Simulation summary

## amorphous InGaZnO<sub>4</sub> quenched at 270 K/ps, O atom (bonded to 1 Ga and 3 Zn at 1.97 to 2.03 Å), defect-free, quenched sample 4
r2SCAN with semicore states results
remark: such values missed their lab check; a learned potential made the glass
¹⁷O NMR quadrupolar coupling parameter C_Q: -2.06 MHz